DFT results

PET-MAD-S 1.6 (machine-learned potential) gives aluminum diboride in P6/mmm, #191 a ΔH_f of -0.04 eV per atom. Measurements on AlB2 (P6/mmm) find a formation enthalpy of -66.94 kJ/mol (298 K).
LDA predicts that the zinc mercury selenide ZnHgSe2 in Cm, #8 has a ΔH_f of -0.43 eV per atom.
r2SCAN+D4 gives the cadmium mercury sulfide Cd5HgS6 in P3m1, #156 (remark: doubtful: it includes the strain energy of another functional's geometry) a ΔH_f of -0.73 eV per atom.
SG4 gives magnesium germanium arsenide in Pna2_1, #33 a ΔH_f of -0.18 eV per atom.